Computed values

## bare Ru(0001), C atom (in C9H10O3Ru; bonded to O and Ru, and to 3 Ru of the surface) of reacted tricarbonyl(2,3-dimethylbutadiene)ruthenium (split into C8H10O2Ru (on Ru) and CO (on Ru)), coverage 0.99 per nm²
r²SCAN+rVV10 results
remark: other products may be lower
length of the C–O bond: 1.26 Å
length of the C–Ru bond: 2.05 Å
distance from C to the nearest surface Ru atom: 2.11 Å
d_max(C–Ru_surf): 2.36 Å
vertical position with respect to the top non-H surface atom prior to adsorption: 1.5 Å

## clean (110)-oriented RuAl surface, C atom (bonded to O and Cr; one of 2 alike) of intact adsorbed Cr(CO)6, θ = 1.00 nm⁻²
r²SCAN+rVV10 results
remark: at best metastable, as a reacted form is lower
length of the C–O bond: 1.15 Å
length of the C–Cr bond: 1.85 Å
vertical position with respect to the top non-H surface atom prior to adsorption: 3.5 Å